* ReO3Cl (Immm, #71): r2SCAN+rVV10 volume 17.5 Å³/atom
* potassium sodium sulfide (K5Na3S4) (Pm, #6): HSEsol volume 25.7 Å³/atom
* Cs2Cd3GeAs4 (C222): r2SCAN+rVV10 volume 28.7 Å³/atom
* strontium nitride (Sr2N3) (P1, #1): r²SCAN volume 16.3 Å³/atom